First-principles data

| crystal | space group | case | theory | remark | result |
|---|---|---|---|---|---|
| a-InGaZnO (In:Ga:Zn = 2:1:1) | - | In atom (neighbours O at 2.11, 2.17, 2.19, 2.19, 2.22 and 2.23 Å; nearest metal Ga at 3.02 Å; 3.42 Å from the defect) at interstitial H (charge 0; as H on metal; nearest metals Ga at 1.9 Å, Zn at 2.6 Å, Ga at 2.7 Å, Ga at 2.8 Å and In at 2.9 Å) | HSE06 on r²SCAN geometries | a learned potential made the glass; this method's Ga and In couplings were 30 to 70% too small in two measured radicals; the isotropic part lacks core polarization; this form is never the stable one in HSE06 | A_iso(¹¹⁵In) -33.4 MHz; principal value of A(¹¹⁵In) with the smallest magnitude -32.6 MHz; ¹¹⁵In A-tensor principal value (middle by absolute value) -33.2 MHz; A_max(¹¹⁵In) (hyperfine principal value of largest magnitude) -34.4 MHz |
| hydroxylated α-Al₂O₃ (0001) facet with bridge-bonded OH at a surface concentration of 15.3/nm² | - | C atom (bonded to 3 H and C; one of 4 alike) of intact adsorbed Zr(NEtMe)4, coverage = 0.73/nm2 | PBEsol ΔSCF on r²SCAN+rVV10 geometries | its lab check passed, but had no case like this | C 1s binding energy (referenced to the vacuum level of the adsorbate-free surface, calibrated to one measured line) 289.01 eV |
| AlH₃* → AlH₂* + H* on the Al-terminated θ-CuAl₂(001) surface | - | - | optB88-vdW//rev-vdW-DF2 | this method puts whole depositions too far uphill | reaction energy with each species adsorbed separately 0.15 eV |
| clean ruthenium (0001) surface | - | ordered monolayer of the phosphonic acid C12H11O3P (R-PO(OH)2 → RPO3H* + ½ H2, R = biphenyl-4-yl), packing density 4.54 molecules/nm², 2 per supercell | optB88-vdW on rev-vdW-DF2 geometries | not checked against measurements; noisy by about 0.05 eV | work function of the surface without the monolayer 5.32 eV |
| the reaction OH* → H* + O* on Mo(321) | - | - | non-spin-polarized r²SCAN+rVV10//rev-vdW-DF2 in VASP | the same calculation in rev-vdW-DF2 missed its lab check; these minima needn't be the lowest | forward barrier height from the neighbouring reactant-side minimum to the transition state 0.890 eV; reverse barrier from the local minimum just after the transition state 1.309 eV |
| a-InGaZnO (In:Ga:Zn = 2:1:3) | - | O atom (neighbours Zn at 1.98 Å (which has 3 O), In at 2.09 Å (5 O), In at 2.16 Å (6 O), In at 2.23 Å (4 O); 2.53 Å from the defect) at an O vacancy holding one H (charge 0; as H on metal; the missing O was bonded to 2 In and 2 Zn; nearest metals Zn at 1.9 Å, In at 2.0 Å, Zn at 2.0 Å, In at 2.5 Å and In at 3.5 Å) | r2SCAN meta-GGA | not checked against measurements; a learned potential made the glass; it may ionize in a larger cell; this form is never the stable one in HSE06 | ¹⁷O isotropic hfcc -44.0 MHz; principal ¹⁷O HFCC (smallest in magnitude) -35.7 MHz; principal value of A(¹⁷O) with the second-largest magnitude -35.9 MHz; ¹⁷O hyperfine coupling A_zz (largest-magnitude principal value) -60.5 MHz |
| a-SiOC (9 at.% C, H-free, Si₄₂C₁₀O₆₄ supercell) | - | one CO2 molecule | r²SCAN on r²SCAN+rVV10 geometries | not checked against measurements; the glass is a bond-switching model; for the intact gas, which may also react with the glass | solution energy at the most stable site (relative to the free gas, negative if bound, median of 5 cells) -0.23 eV |
| wurtzite GaN | P6₃mc | F at an interstitial site, net spin moment: 0 μB for charge +1, 1 μB for charge 0 | HISS | a lower electronic state was found; one charge is never the lowest (negative U); one vibration describes it poorly; from an extrapolated curve; such values missed their lab check | dimensionless Huang–Rhys coupling constant S for the defect relaxing in charge state 0 from its charge +1 geometry 120 |